Task: estimate the PBE0-D3(BJ)/SMD//B3LYP-D4 result for Sn-O bond cleavage of the Sn(CH₃)(OH)₂-OSn(OH)₂CH₃ cluster for a tin-oxo resist, by HF₂⁻ anion in aqueous solution (3 additional explicit H₂O, etchant at 1 mol L⁻¹, path starting with binding of the new group at the metal center) (remark: this method missed its lab check; includes the metal's uptake of water; the metal may hold too few waters; forms with a further bridge, which can be much lower, were left out).
Answer: Gibbs free energy of association of the separated reactants into the reactant complex at 25 °C 9.1 kJ mol⁻¹, ΔG for forming the first intermediate, with the bond unbroken and a new non-water ligand on the metal, from the separate reactants at 25 °C -30.5 kJ mol⁻¹, free energy of the second transition state (formation of the Sn–F bond) relative to the isolated reactants at 25 °C -4.7 kJ mol⁻¹ and ΔG(TS3, Sn–O cleavage) vs. separated reactants at 25 °C -18.6 kJ mol⁻¹

Q: What does HSE06+D3(BJ)//r2SCAN+rVV10 give for a single O adatom on monolayer MoTe₂ (remark: not checked against measurements)?
A: The Eb of the adatom relative to the free atom (negative = bound) is -2.522 eV.

Task: estimate the r²SCAN result for the Hf–B complex (Hf_{Al}–B_{Al}) in aluminum nitride AlN (charge +1, C1 symmetry, local vibrational mode: the highest of 2, mainly a stretch of N-B, in a phonon gap) (remark: its lab check passed, but had no case like this).
Answer: harmonic vibrational frequency 604 cm-1

Q: What does r²SCAN give for a Ge-on-Pd substitution (Ge_{Pd}) in palladium silicide Pd₂Si (P6̄2m) (most favorable crystallographically distinct site) (remark: not checked against measurements)?
A: The dissolution energy of Ge with elemental bulk Ge and Pd as reference states is 2.05 eV.

Task: estimate the ωB97M-V/SMD//B3LYP-D4 result for the cleavage of the Ge–Ge bond in Ge(GeH₃)(OH)₂-GeH₃ (Ge cluster model) by HF in aqueous solution (1 M etchant, 6 more waters treated explicitly, direct channel with no intermediate adduct, distinct from the lowest-lying path found) (remark: this method missed its lab check; ωB97M-V's barriers for Ge and SiGe are far above those from measured etch rates).
Answer: Gibbs energy of activation at 25 °C taken as the largest increase from the reactants or any preceding minimum 127.2 kJ mol⁻¹

Q: What does rev-vdW-DF2//r2SCAN+rVV10 give for the reaction La* + 3 HCl(g) + 2 pyridine(g) → La vacancy holding 3 H + LaCl3(py)2(g) (py = pyridine) at a top La atom (originally bonded to 6 O) on pristine hexagonal La₂O₃(0001) (1.20 nm² surface cell) (remark: not checked against measurements)?
A: The overall reaction energy per atom removed is -3.22 eV.

Q: What does r2SCAN with HSE06 band edges give for Ag on Ti's site in cubic SrTiO3 (Pm-3m)?
A: The ZPL for capture of a valence-band hole (initial charge state -2) is 1.86 eV, the E_rel (h⁺ capture at q = -2) is 0.78 eV, the mean energy of the phonons coupled to hole capture by a centre of charge -2 is 76 meV, the Huang–Rhys factor (lower bound) for hole capture in the -2 charge state is 10.2, the crossing-point barrier for nonradiative multiphonon hole capture by the center in charge state -2 is 0.38 eV and the PL FWHM (300 K, hole capture, initial charge -2) is 0.60 eV.

Task: estimate the harmonic transition-state theory on rev-vdW-DF2 result for the reaction NiCl2* → NiCl* + Cl* on Ni-terminated δ-Ni2Si(100) (axes b < a < c) precovered with 5.7 I per nm² (1.05 nm² cell) (remark: this method missed its lab check on clean surfaces' barriers; the barrier may be too low, as DFT didn't follow the whole path).
Answer: log10 of the reverse rate constant in s⁻¹ at 300 °C, per site at unit coverages 2.7 and common logarithm of the reaction probability per surface collision from the gas phase at 300 °C, layer blocking not included 0.0

Task: estimate the ωB97M-V/SMD//B3LYP-D4 result for aqueous Si-Ge scission with NH₂O⁻ as the etching species (SiH₃-GeH₃ cluster for SiGe) (1 M etchant, 3 more waters treated explicitly, associative channel) (remark: this method missed its lab check).
Answer: electronic energy of the reactant complex relative to the isolated reactants -20.2 kJ mol⁻¹, TS1 electronic energy relative to the free reactants (Si-O bond forms) -17.7 kJ mol⁻¹, electronic energy of INT1 (adduct) relative to the isolated reactants -51.5 kJ mol⁻¹, INT2 electronic energy relative to infinitely separated reactants (bond broken, new substituent on the central atom) -49.5 kJ mol⁻¹, relative electronic energy of TS3 (H transfer, separated reactants set to zero) 9.8 kJ mol⁻¹ and relative electronic energy of the product complex (separated reactants set to zero) -117.5 kJ mol⁻¹

Task: estimate the LAK on r2SCAN geometries result for an In atom (bonded to 5 O; to 6 O without the defect; 2.04 Å from the defect) at an O vacancy (charge 0; the missing O was bonded to 2 In, 1 Ga and 1 Zn; nearest metals Ga at 1.4 Å, In at 2.0 Å, In at 2.2 Å, Zn at 2.6 Å and Ga at 3.2 Å) in amorphous oxide with a metal composition of In:Ga:Zn = 3:1:1 (remark: such values missed their lab check, which had only other elements; a learned potential made the glass; it may ionize in a larger cell).
Answer: indium-115 quadrupolar coupling C_Q 245 MHz

Task: estimate the transition-state theory on RPBE//r2SCAN+rVV10 result for the reaction GeCl4(g) → GeCl3* + Cl* (dissociative adsorption) at two top atoms that face each other across a trough (bare Si and bare Si) on otherwise H-saturated Si(110) (1.25 nm² surface cell) (remark: r2SCAN+rVV10 missed its lab check on barriers).
Answer: lg(r/s⁻¹) per free surface site, gas → TS, 1 Torr, 400 °C -0.2, lg(r/s⁻¹) per free surface site, gas → TS, 1 Torr, 600 °C 0.4, lg(r/s⁻¹) per free surface site, gas → TS, 1 Torr, 800 °C 0.9 and lg(r/s⁻¹) per free surface site, gas → TS, 1 Torr, 1000 °C 1.2

Task: estimate the LDA result for polar Pca2₁ ZrO₂ with cation-site fractions of 6.25% Mg and 12.5% Ta (at zero stress, single quasirandom Zr₂₆Ta₄Mg₂O₆₄ supercell without domain walls, tensor axes: 1 long axis, 3 along P (P = 0 in fluorite)) (remark: not checked against measurements).
Answer: e33 -1.80 C/m2, e31 -1.48 C/m2, e32 -1.74 C/m2, e15 -0.17 C/m2 and e24 0.80 C/m2

Q: What does r²SCAN give for an O atom (bonded to 2 In and 2 Zn; to 2 In and 3 Zn without the defect; 2.78 Å from the defect) at an O vacancy (charge +2; the missing O was bonded to 1 In and 2 Zn; nearest metals In at 2.2 Å, Zn at 2.7 Å, Zn at 2.8 Å, Zn at 2.8 Å and Zn at 3.0 Å) in amorphous oxide with a metal composition of In:Ga:Zn = 5:1:6 (remark: such values missed their lab check; a learned potential made the glass; includes a lasting rearrangement of the glass)?
A: The ¹⁷O quadrupole coupling C_Q (eQV_zz/h) is 1.82 MHz and the quadrupolar asymmetry parameter ηQ is 0.76.

Task: estimate the rev-vdW-DF2 result for adsorbed methanol (MeOH) on the bare (100) facet of ZrN (molecularly adsorbed at 0.73 per nm²) (remark: the program warned about an electronic state).
Answer: d_min(O_ads-Zr_surf) 2.39 Å

Task: estimate the r2SCAN+rVV10 result for layered hexagonal (held flat) Zn₀.₆₇Mg₀.₃₃O with Se on 4.17% of the anion sites (zero external stress, random alloy modelled by one Zn₃₂Mg₁₆O₄₆Se₂ SQS) (remark: not checked against measurements).
Answer: lattice constant a 3.459 Å and cell length c 4.452 Å

Q: What does harmonic transition-state theory on optB88-vdW//rev-vdW-DF2 give for the reaction H2O2* → OOH* + H* on Rh(111) precovered with 11.9 O per nm² (1.01 nm² cell) (remark: the same calculation in rev-vdW-DF2 missed its lab check on clean surfaces' barriers)?
A: The log10 of the forward rate constant in s⁻¹ at 200 °C is 1.8, the log10 of the forward rate constant in s⁻¹ at 300 °C is 3.6, the log10 of the forward rate constant in s⁻¹ at 400 °C is 5.0 and the common logarithm of the reaction probability per surface collision from the gas phase at 300 °C, layer blocking not included is -6.3.

Task: estimate the r²SCAN result for a Zn atom (bonded to 4 O; 3.59 Å from the defect) at interstitial H (charge +1; as a hydroxyl; nearest metals Zn at 2.4 Å, Zn at 2.5 Å, Zn at 2.5 Å, Zn at 2.6 Å and Zn at 2.6 Å) in a-In-Zn-O (cation ratio In:Zn = 1:5) (remark: such values missed their lab check; a learned potential made the glass; includes a lasting rearrangement of the glass).
Answer: ⁶⁷Zn quadrupolar coupling constant C_Q 12.4 MHz and quadrupolar asymmetry parameter ηQ 0.40

Task: estimate the RPBE on r2SCAN geometries result for Si migration by the vacancy mechanism in NbC (Fm-3m) (on C's site, paired with a vacancy of C) (remark: the same calculation in r2SCAN missed its lab check; the ideal crystal is unstable in this method).
Answer: activation energy of diffusion at a fixed vacancy concentration 2.28 eV

Q: What does harmonic transition-state theory on RPBE//rev-vdW-DF2 give for the Langmuir–Hinshelwood step HCOOH* + O* → HCOO* + OH* on the (0001) surface of Ru precovered with 5.9 O per nm² (surface cell area 1.02 nm²)?
A: The base-10 logarithm of the per-site forward rate constant in s⁻¹ at 200 °C and unit coverages is 9.9, the base-10 logarithm of the per-site forward rate constant in s⁻¹ at 300 °C and unit coverages is 10.5, the base-10 logarithm of the per-site forward rate constant in s⁻¹ at 400 °C and unit coverages is 10.8 and the log10 of the reverse rate constant in s⁻¹ at 300 °C, per site at unit coverages is 8.9.

Task: estimate the RPBE-D3//r2SCAN+rVV10 result for SiMe4 adsorbed on bare β-Si3N4(0001) (coverage 0.67 per nm², reacted: split into SiC4H9 (on Si) and 3 × H (on N), 3 C-H bonds opened) (remark: not checked against measurements; the surface is metastable, as it has a lower form; other products may be lower).
Answer: reaction energy for chemisorption from the gas, with reaction at the surface (negative = exothermic) -6.86 eV

Task: estimate the rev-vdW-DF2 result for the reaction Si3H8* → SiH3SiH2* + SiH3* on Si-terminated Mo3Si(110) precovered with 8.9 Cl per nm² (1.35 nm² cell) (remark: the layer rearranges into a higher form than its reference, and a lower one may exist; DFT didn't follow the whole path).
Answer: r‡(Si–Si), breaking bond 2.69 Å, absolute value of the transition-state imaginary frequency, frozen slab 80 cm-1, net Bader charge of the adsorbate at the transition state 0.06 e and change in forward activation energy on including zero-point energy 0.00 eV

Task: estimate the HISS result for interstitial N near the interface of amorphous Al2O3 on amorphous InGa3Zn2O8 (0.7 Å into the amorphous InGa3Zn2O8 from interface 2, bonded to 1 In + 2 O at charge +3, bonded to 1 Ga + 1 O + 2 Zn at charge -1) (remark: one site in one model; the glass itself may hold the carrier; includes a wider rearrangement of the stack; the same calculation in HSE06 missed its lab check).
Answer: thermodynamic charge-state transition energy (+1/0) measured from the valence band top of amorphous InGa₃Zn₂O₈ 2.94 eV

Task: estimate the HSE06 + one-dimensional multiphonon theory result for a P-on-Si substitution (P_{Si}) in zircon-type O₄SiZr (N↑ − N↓ equivalent to 1 μB at q = 0 and 0 μB at q = -1, higher-lying local minimum at q = 0) (remark: one charge is never the lowest (negative U); it has rearranged away from the named sites; one vibration describes it poorly; other routes probably dominate; such values missed their lab check badly, and real capture can be far faster).
Answer: σp (direct multiphonon, 300 K, q = -1) 2.4e-23 cm², σp (direct multiphonon, 150 K, q = -1) 1.7e-23 cm², σp (direct multiphonon, 450 K, q = -1) 7.1e-23 cm², nonradiative hole capture coefficient at 300 K, direct multiphonon emission, for a centre initially in charge state -1 1.4e-16 cm³/s and Ea of the hole-capture cross-section σp(T) around 300 K (initial charge state q = -1) 0.05 eV

Task: estimate the r2SCAN + T-matrix and Boltzmann transport result for an As-on-O substitution (As_{O}) in zinc indium gallium oxide ZnInGaO₄ (R3m) (1×10^20 uncharged defects per cm³, each with 1 unpaired electron, at O positions with 1 Ga and 3 Zn in the first shell, ordered lattice) (remark: this method missed its lab check; leaves out scattering by the defect's spin or reorientation; the real, disordered material conducts heat much less well).
Answer: mean phonon-defect scattering rate at 0.5 THz (force-constant perturbation only) 0.22 ns⁻¹, mean phonon-defect scattering rate at 1 THz (force-constant perturbation only) 5.9 ns⁻¹, mean phonon-defect scattering rate at 1.5 THz (force-constant perturbation only) 86 ns⁻¹, mean phonon-defect scattering rate at 2 THz (force-constant perturbation only) 160 ns⁻¹, mean phonon-defect scattering rate at 3 THz (force-constant perturbation only) 89 ns⁻¹ and mean phonon-defect scattering rate at 4 THz (force-constant perturbation only) 75 ns⁻¹

Task: estimate the r²SCAN result for the recoil ejection of OH from the surface of chlorinated α-Al2O3(0001), with 5.1 terminal Cl and 5.1 bridging OH per nm² (T = 0 K, supercell area 1.37 nm², outward normal recoil of the whole OH species, with its O atom 2.63 Å deeper than the topmost atom and 3 O–Al bonds to the surface) (remark: not checked against measurements).
Answer: unrelaxed binding energy of OH (cost of removal as a neutral unit, all atoms fixed) 7.00 eV

Task: estimate the r2SCAN+rVV10 result for the band of the C-O stretch of O bonded to C and W (mixed with the umbrella of CH3 bonded to C; the lower in wavenumber of 2 such; 2 modes per cell) at the reacting site after the step Ru(dmbd)(CO)3 → Ru(dmbd)(CO)2* + CO* (dmbd = 2,3-dimethylbutadiene) on bare (110)-oriented W (cell area 1.1 nm²) (remark: not checked against measurements; the product may have lower forms).
Answer: infrared intensity per cell for polarization perpendicular to the surface 5.8 km/mol

Task: estimate the LAK ΔSCF on r2SCAN geometries result for an O atom (neighbours Ga at 1.82 Å (which has 4 O), Ga at 1.89 Å (4 O), Ga at 1.91 Å (4 O); 2.5 Å from the defect) at an O vacancy (charge +2; the missing O was bonded to 2 Ga and 2 Zn; nearest metals Zn at 2.1 Å, Ga at 2.2 Å, Ga at 2.5 Å, Zn at 2.6 Å and Zn at 3.1 Å) in a-Ga-Zn-O (cation ratio Ga:Zn = 1:2) (remark: not checked against measurements; a learned potential made the glass; includes a lasting rearrangement of the glass; without the cell's charged background, about 0.2 eV higher per unit of positive charge).
Answer: O 1s chemical shift in binding energy, referenced to the average of all O sites in the defect-free film 1.02 eV

Task: estimate the r²SCAN result for Br segregated to the coincidence interface between Mo(001) and TiN(001) (solute at an Mo site, 1.5 Å from the interface plane, 0.79 nm² of interface per solute atom, matching 8:9 surface unit cells, rotated 45°, TiN at -0.7% and -0.7% strain) (remark: not checked against measurements; an idealized interface, with no sites tried inside the TiN).
Answer: impurity segregation energy with respect to the substitutional position in bulk Mo (negative = attractive) -2.30 eV

Task: estimate the transition-state theory on HSE06-D3(BJ)//r2SCAN+rVV10 result for the reaction O-SiH2(NEt2)* + O3 → O-SiH(NEt2)(OOOH)* (oxidant's insertion; following O-H* + SiH2(NEt2)2 → O-SiH2(NEt2)* + HNEt2; the grafted Si is bonded to one O of the surface) on alpha-cristobalite SiO₂ (101) surface, single silanol coverage 4.9 /nm² (1.63 nm² surface cell) (remark: not checked against measurements; a lower path may exist; one determinant describes ozone poorly).
Answer: lg(r/s⁻¹) per free surface site, gas → TS, 1 Torr, 100 °C -0.1, lg(r/s⁻¹) per free surface site, gas → TS, 1 Torr, 200 °C 0.4, lg(r/s⁻¹) per free surface site, gas → TS, 1 Torr, 300 °C 0.7, lg(r/s⁻¹) per free surface site, gas → TS, 1 Torr, 400 °C 1.0, log k (base 10, s⁻¹) referenced to the adsorbed state, T = 100 °C 9.6 and log k (base 10, s⁻¹) referenced to the adsorbed state, T = 200 °C 10.4

Task: estimate the RPBE on rescaled r2SCAN geometries result for cleavage on the (10-10) plane of TiB2 (P6/mmm) (AlB2-type structure, cut between atomic planes 0.87 Å apart, with B outermost on one side and Ti on the other) (remark: not checked against measurements).
Answer: Griffith work of fracture after relaxation in a 1×1 in-plane cell (both fracture surfaces together) 8.42 J/m², sum of the unrelaxed surface energies of the two cleavage faces (γ1 + γ2) 9.39 J/m² and rigid-block cohesive strength estimated at the separation of maximum traction in r2SCAN 62.5 GPa

Task: estimate the r2SCAN+rVV10 result for NaCl-type Al₀.₇₅Sc₀.₂₅N with titanium substituting for 8.33% of the cations and carbon for 8.33% of the anions (zero external stress, random alloy modelled by one Al₃₂Sc₁₂Ti₄C₄N₄₄ SQS) (remark: not checked against measurements).
Answer: lattice constant a 4.202 Å

Task: estimate the HSE06 on r2SCAN geometries result for a Ga atom (neighbours O at 1.86, 1.88 and 1.89 Å; H at 1.56 Å; nearest metal Ga at 3.03 Å; 1.56 Å from the defect) at an O vacancy holding one H (charge -1; as H on metal; the missing O was bonded to 2 Ga and 1 Zn; nearest metals Ga at 1.7 Å, Ga at 2.0 Å, Zn at 2.2 Å, Ga at 3.6 Å and Ga at 3.6 Å) in a-Ga-Zn-O (cation ratio Ga:Zn = 1:1) (remark: such values missed their lab check; a learned potential made the glass; metals trap two of the electrons).
Answer: C_Q (e²qQ/h) of ⁷¹Ga -17.0 MHz and quadrupolar asymmetry parameter ηQ 0.68